Simulation summary

Q: What does r2SCANh, of the electrons alone, at long wavelengths give for Zn2Sn2AsP3 (space group C2)?
A: The optical anisotropy Δn is 0.031 and the n is 3.195.

Q: What does Slack's formula on r2SCAN's elastic constants give for calcium nickel oxide (Ca2Ni3O8) (space group C2/m)?
A: The lattice thermal conductivity at room temperature from the Slack model is 5.6 W/m·K.

Task: estimate the DFT (r2SCAN) result for strontium nickel germanide (Sr2Ni3Ge5) (space group Ibam).
Answer: ρ 6.65 g/cc, energy above the convex hull of competing phases 17 meV per atom, cohesive energy (E_coh) 4.17 eV per atom and density of states at the Fermi level 0.36 per eV per atom

Task: estimate the r2SCAN+rVV10 result for Ta2Pd3Se8 (space group Pbam).
Answer: bulk elastic modulus 35 GPa

Task: estimate the r2SCAN, harmonic result for Ca3GeN (space group Pm-3m).
Answer: RMS displacement of Ge along one axis at 298 K (r2SCAN) 0.114 Å

Q: What does Boltzmann transport at a constant relaxation time (r2SCAN's bands fitted to HSE06's, with spin-orbit coupling) give for ordered In0.75Ga0.25N (space group Cm) (temperature: 900, bands: hse06, doping: 19)?
A: The thermoelectric power from the band structure alone for 10¹⁹ electrons/cm³ at 900 K is -172 μV K⁻¹, the m*_cond (10¹⁹ electrons/cm³, 900 K) is 0.14 m0, the electron Fermi-surface complexity factor (carrier density 10¹⁹ cm⁻³, T = 900 K) is 0.7, the peak thermoelectric power factor (PF) for electrons at 900 K with a constant relaxation time of 10 fs is 6.1 μW/(cm K²), the maximum n-type power factor along the best axis at 900 K (τ = 10 fs) is 6.5 μW/(cm K²) and the n-type power factor anisotropy at 900 K (best-axis peak over worst-axis value at the same doping) is 1.1.

Task: estimate the G0W0@r2SCAN result for barium titanium oxide (BaTi2O5) (space group C2).
Answer: minimum vertical gap from one-shot GW before the excitonic correction 4.61 eV

Q: What does DFT (r2SCAN) give for the (0 0 1) surface plane of rubidium sodium cadmium oxide (RbNaCd3O4) (space group Cm)?
A: The surface energy per unit area is 0.59 J m⁻².

Q: What does DFT (r2SCAN) give for Sc2CS (space group P6_3/mmc) (temperature: 300) (remark: without scattering by electrons)?
A: The maximum directional lattice thermal conductivity at room temperature from the Boltzmann transport equation with r2SCAN is 17.35 W/m·K, the isotopically pure average lattice thermal conductivity at room temperature (r2SCAN, BTE) is 16.40 W/m·K, the a-axis lattice thermal conductivity at room temperature (r2SCAN, phonon BTE) is 17.35 W/m·K, the κ_ph(300 K) parallel to b from the Peierls–Boltzmann equation at the r²SCAN level is 17.35 W/m·K and the lattice thermal conductivity κ_L in the c direction at room temperature from the phonon BTE with the r2SCAN functional is 13.83 W/m·K.

Q: What does DFT (r2SCAN) give for the (1 5 0) surface plane of thorium gold aluminum silicide (Th2Au3Al4Si2) (space group Cmmm)?
A: The surface energy per unit area is 1.34 J m⁻².

Q: What does DFT (r2SCAN) give for manganese silicide (Mn3Si) (space group Pm-3n)?
A: The bulk elastic modulus is 81 GPa.

Q: What does DFT (PBEsol) give for zinc-blende FeN (space group F-43m)?
A: The ΔH_f is -0.28 eV per atom.

Task: estimate the DFT (r2SCAN) result for the (01-12) surface plane of γ2-Mn5Al8 (space group R3m).
Answer: surface energy per unit area 1.59 J m⁻²

Q: What does hybrid DFT (HSE06) give for stannite CuZn2GaSe4?
A: The computed electronic band gap is 1.80 eV.

Task: estimate the hybrid DFT (HSE06) result for CaBe2As2 (space group P-3m1).
Answer: volume per atom 17.6 Å³ per atom

Q: What does DFT (r2SCAN) give for the (1 0 1) surface plane of Sc-Ti-Al compound ScTi2Al5 (space group I4/mmm)?
A: The surface energy per unit area is 1.71 J m⁻².

Q: What does r2SCAN+rVV10 give for Ca2MnS3 (space group Pnma)?
A: The volume per atom is 21.3 Å³ per atom.

Task: estimate the r2SCAN+rVV10 result for the (10-10) surface plane of Tl4As2O7 (space group P-3m1).
Answer: surface energy per unit area 0.39 J m⁻²

Q: What does TASK give for potassium scandium selenide (KScSe2) (space group R-3m)?
A: The computed electronic band gap is 2.39 eV.

Task: estimate the DD-RSH-CAM with spin-orbit coupling result for barium yttrium oxide (Ba2Y2O5) (space group Pbam).
Answer: computed excess of the smallest direct bandgap over the fundamental bandgap at the DD-RSH-CAM level 0.12 eV

Task: estimate the r2SCAN+U result for SrCoGe2O6 (space group C2/c).
Answer: phonon mean free path at 50% cumulative lattice thermal conductivity at room temperature (BTE, r2SCAN+U) 34.7 nm and r2SCAN+U BTE 4ph share of heat-carrying phonon scattering at room temperature 4.7 %

Q: What does DFT (r2SCAN) give for strontium niobium oxide (Sr5Nb5O17) (space group Pnnm)?
A: The a-axis plasma frequency is 0.38 eV, the ω_p (E ∥ b) is 0.14 eV and the ħω_p,c is 2.42 eV.

Q: What does r2SCAN+U give for KNiPO4 (space group Pna2_1)?
A: The ρ is 3.26 g/cc and the energy above the convex hull of competing phases is 28 meV per atom.

Task: estimate the phonons alone in PBEsol, at 300 K result for PaCu2In (space group Fm-3m).
Answer: electron λ_mfp(300 K) 8.9 nm